Calculated properties

compound; space group; case; theory; remark; result
W3Mo; #123; neutral W_Mo, 32-atom simulation cell; DFT (r2SCAN); -; D(E) averaged from about 0.4 eV below to about 0.4 eV above E_F 0.449 states/eV per atom
IrNiSi4; #166; Ge_Si (4-fold site), 1-in-16 replacement; DFT (LDA); -; D(E) averaged from about 0.4 eV below to about 0.4 eV above E_F 0.262 states/eV per atom
V5Al4; I4/mmm; -; DFT (PBEsol); -; D(E) averaged from about 0.4 eV below to about 0.4 eV above E_F 0.682 states/eV per atom
La5Co2Ge; Fmmm; neutral Ge-on-Co antisite, 32-atom cell; hybrid DFT (HSE06); -; D(E) averaged from about 0.4 eV below to about 0.4 eV above E_F 0.666 states/eV per atom
WPd6Zn; P4/mmm; neutral W-on-Zn antisite, 32-atom cell; hybrid DFT (HSE06); -; D(E) averaged from about 0.4 eV below to about 0.4 eV above E_F 0.555 states/eV per atom
Zn7Al; #187; neutral Vac_Al, 48-atom simulation cell; DFT (PBEsol); -; D(E) averaged from about 0.4 eV below to about 0.4 eV above E_F 0.242 states/eV per atom
TaMoC2; #143; Nb_Ta (site 1 of 3), 1-in-9 replacement; DFT (PBEsol); -; D(E) averaged from about 0.4 eV below to about 0.4 eV above E_F 0.314 states/eV per atom
TaNb3W3Mo; #160; Hf_Ta, 1-in-4 replacement; MGGAC; -; D(E) averaged from about 0.4 eV below to about 0.4 eV above E_F 0.773 states/eV per atom
Sr4PtAg; #123; Cd_Ag, 1-in-4 replacement; r2SCAN+SOC; -; D(E) averaged from about 0.4 eV below to about 0.4 eV above E_F 0.721 states/eV per atom
Sr2Ir4InSb3; C222; -; hybrid DFT (HSE06); -; D(E) averaged from about 0.4 eV below to about 0.4 eV above E_F 0.400 states/eV per atom
NaRuO3; C2/m; -; DFT (PBEsol); -; D(E) averaged from about 0.4 eV below to about 0.4 eV above E_F 0.489 states/eV per atom
Y5Si3; #140; neutral N_i, 32-atom simulation cell; DFT (PBEsol); doubtful: it relaxed to a cell whose proportions differ from the given one's by over 8%; D(E) averaged from about 0.4 eV below to about 0.4 eV above E_F 0.992 states/eV per atom
Hf3Rh2In3; #157; neutral Hf_Rh, 48-atom simulation cell; rev-vdW-DF2; -; D(E) averaged from about 0.4 eV below to about 0.4 eV above E_F 0.530 states/eV per atom
Fe2CoGa; P4/mmm; Sn substituting for Ga, 1 in 8; DFT (PBEsol); -; "D(E) averaged from about 0.4 eV below to about 0.4 eV above E_F 0.848 states/eV per atom; electron spin polarization in an energy window around E_F -58.78 %; cell spin magnetic moment 47.62 μB; highest spin moment of any atom 2.448 μB"
Y2PtPd3In2; #156; Cd_In (next to 6 Pd), 1-in-8 replacement; N12; -; D(E) averaged from about 0.4 eV below to about 0.4 eV above E_F 0.546 states/eV per atom
Pt3Ag; #12; neutral Pt_Ag, 36-atom simulation cell; r2SCAN+D3(BJ); -; D(E) averaged from about 0.4 eV below to about 0.4 eV above E_F 1.040 states/eV per atom
MgGa5; R32; neutral Ga vacancy (next to 10 Ga and 2 Mg), 24-atom cell; hybrid DFT (HSE06); -; D(E) averaged from about 0.4 eV below to about 0.4 eV above E_F 0.336 states/eV per atom
Y6PdPtAg4; #139; -; DFT (PBEsol); -; "D(E) averaged from about 0.4 eV below to about 0.4 eV above E_F 0.741 states/eV per atom; enthalpy of mixing ΔH_mix from the P4/mmm end members Y3PtAg2 and Y3PdAg2 -2.895 meV/atom"
LaZrTaN3; P21/m; -; hybrid DFT (HSE06); -; D(E) averaged from about 0.4 eV below to about 0.4 eV above E_F 0.236 states/eV per atom
La2RuPd; #225; -; HSE12s; -; D(E) averaged from about 0.4 eV below to about 0.4 eV above E_F 0.464 states/eV per atom
NbWS2Se2; Cm; P substituting for S (site 3 of 4), 1 in 8; optB88-vdW; -; D(E) averaged from about 0.4 eV below to about 0.4 eV above E_F 0.472 states/eV per atom
ZrMoS4; P-3m1; neutral S interstitial, 48-atom cell; DFT (r2SCAN); doubtful: the cells may differ in a second way, such as a distortion that only some of them made, so their differences needn't come from the stated change; D(E) averaged from about 0.4 eV below to about 0.4 eV above E_F 0.270 states/eV per atom
ZrTiTe4; P2/m; Bi substituting for Zr, 1 in 4; hybrid DFT (HSE06); -; D(E) averaged from about 0.4 eV below to about 0.4 eV above E_F 0.194 states/eV per atom
Pt5In; #12; -; SOGGA; -; D(E) averaged from about 0.4 eV below to about 0.4 eV above E_F 0.918 states/eV per atom
PtCoO2; #166; Ag_Pt, 25% Ag-doped; BEEF-vdW; -; D(E) averaged from about 0.4 eV below to about 0.4 eV above E_F 0.329 states/eV per atom
Sn6GeSi5; #6; -; DFT (PBEsol); -; D(E) averaged from about 0.4 eV below to about 0.4 eV above E_F 0.096 states/eV per atom
HfZrTiN3; #187; Sn_Hf (site 1 of 2), 1-in-8 replacement; DFT (PBEsol); -; D(E) averaged from about 0.4 eV below to about 0.4 eV above E_F 0.306 states/eV per atom
Pt2Ni2GeSi; #99; Pd_Ni, 1-in-8 replacement; OFR2; -; D(E) averaged from about 0.4 eV below to about 0.4 eV above E_F 0.218 states/eV per atom
Ti5In6; #71; neutral Vac_Ti (site 2 of 3), 33-atom simulation cell; DFT (LDA); -; D(E) averaged from about 0.4 eV below to about 0.4 eV above E_F 0.888 states/eV per atom
Zr5Ge3; #193; Mn_Zr (8-fold site), 1-in-20 replacement; DFT (r2SCAN); -; "D(E) averaged from about 0.4 eV below to about 0.4 eV above E_F 0.519 states/eV per atom; electron spin polarization in an energy window around E_F -0.29 %; cell spin magnetic moment 3.626 μB; highest spin moment of any atom 3.825 μB"
Nb2FeB2; #127; Ru_Fe, 1-in-6 replacement; hybrid DFT (HSE06); -; "D(E) averaged from about 0.4 eV below to about 0.4 eV above E_F 0.269 states/eV per atom; electron spin polarization in an energy window around E_F -10.73 %; cell spin magnetic moment 10.74 μB; highest spin moment of any atom 2.879 μB"
LaRu2Zn2C; P4/mmm; N substituting for C, 1 in 4; SOGGA; -; D(E) averaged from about 0.4 eV below to about 0.4 eV above E_F 0.479 states/eV per atom